Calculated properties

Compound & Symmetry & Case & Method & Remark & Result \\
\hline
c-boron arsenide & - & Ru in an interstitial position (Ru$_\text{i}$), minimum-energy geometry along the jump path & r²SCAN & not checked against measurements & isotropic elastic dipole in charge state 0 (positive for lattice expansion) 14.0 eV \\
zinc-blende indium(III) phosphide & F-43m, cubic & Tc-for-In substitution (Tc$_\text{In}$), global-minimum configuration found for each charge state & HSE & - & isotropic elastic dipole in charge state +2 with the Fermi level at the VBM (positive for lattice expansion) -3.3 eV \\